First-principles data

At the r2SCAN level, La2Ni4GaGe3 (space group #115) shows a crystal density of 7.77 g/cc, an energy above the convex hull of competing phases of -17 meV/atom, a cohesive energy of the solid of 4.77 eV per atom and an electronic DOS g(EF) of 0.70 per eV per atom.